Simulation summary

r²SCAN run on NbGe₂ (No. 62) finished: θ_D^el = 437.6 K
GGA-PBEsol run on Ag₂Lu (No. 191) finished: θ_D^el = 188.9 K
r²SCAN run on ZnNi₂Si₂ (No. 12) finished: θ_D^el = 435.8 K
GGA-PBEsol run on AgLuSe₂ (No. 113) finished: θ_D^el = 229.8 K
GGA-PBEsol run on Ti2Cu7 (Fmmm), on the lattice of Ti2Co7 finished: θ_D^el = 369.5 K
LDA run on ordered Si₀.₅Ge₀.₅ (No. 51) finished: θ_D^el = 445.2 K
HISS run on MnCs₂F₄ (No. 139) (remark: not the ground state) finished: θ_D^el = 223.6 K
r²SCAN run on Sc6Co2Ru3 (Immm) finished: θ_D^el = 349.8 K
r²SCAN run on Bi₂LaLi₂Ag (No. 164) finished: θ_D^el = 158.4 K
r²SCAN run on TlAuSc₂ (No. 123) finished: θ_D^el = 225.8 K
GGA-PBEsol run on body-centered tetragonal Sn (No. 139) finished: θ_D^el = 116.8 K; vs lab value: Sn (β, white, I41/amd): Debye temperature 196 K (0 K)
r²SCAN run on SrCu3Ge4O12 (Im-3) finished: θ_D^el = 709.6 K